Computed values

PET-OMat-S+D3(BJ) (machine-learned potential) run on wurtzite ZnO in P6_3mc, neutral Zn-site vacancy, 36-atom supercell, Zn-rich conditions finished: E_form = 5.49 eV
GGA-PBE run on nickeline (NiAs), neutral Ni-site vacancy, 32-atom supercell, Ni-rich conditions finished: E_form = 0.72 eV
r²SCAN run on Ga2InAs3 in P1, neutral native Ga interstitial, vs. pure elements, 24 atoms/cell (remark: doubtful) finished: E_form = 2.94 eV
PBE+D3(BJ) run on W3TaSe8 in P-6m2, neutral W-site vacancy (site 1 of 2), vs. pure elements, 36 atoms/cell finished: E_form = 4.96 eV